r2SCAN run on InGaZnO4 in a low-density amorphous state at 5.24 g/cm³, O atom (bonded to 2 Ga and 1 Zn; 3.57 Å from the defect) at interstitial H (charge +1; as a hydroxyl; nearest metals Zn at 2.4 Å, Zn at 2.4 Å, In at 2.7 Å, In at 2.7 Å and In at 2.7 Å) (remark: such values missed their lab check; a learned potential made the glass) finished: ¹⁷O C_Q = 4.62 MHz, quadrupolar asymmetry parameter η_Q = 0.60
r2SCAN run on a-InGaZnO (In:Ga:Zn = 3:1:2), O atom (bonded to 3 In and 1 Zn; 3.80 Å from the defect) at interstitial H (charge +1; as a hydroxyl; nearest metals In at 2.4 Å, In at 2.6 Å, In at 2.8 Å, In at 2.9 Å and In at 3.4 Å) (remark: such values missed their lab check; a learned potential made the glass) finished: ¹⁷O C_Q = 4.20 MHz, quadrupolar asymmetry parameter η_Q = 0.34
rev-vdW-DF2 run on Mo_ad on free-standing ML h-BN (remark: the electrons may not be bound; the conduction band edge is a weakly bound state; such values missed their lab check) finished: (0/−) level's depth below the conduction band minimum = -0.08 eV
r2SCAN run on amorphous oxide of In and Ga in the atomic ratio 1:5, O atom (bonded to 3 Ga; 3.74 Å from the defect) at interstitial H (charge +1; as a hydroxyl; nearest metals Ga at 2.5 Å, Ga at 2.5 Å, Ga at 2.7 Å, Ga at 2.8 Å and Ga at 3.1 Å) (remark: not checked against measurements; a learned potential made the glass; without the cell's charged background, about 0.2 eV higher per unit of positive charge; with the core hole its sign may differ) finished: initial-state O 1s core-level shift (CLS) from the mean O binding energy in the defect-free film = 0.35 eV, initial-state O 1s core-level binding energy shift relative to the same atom in the defect-free structure = 0.09 eV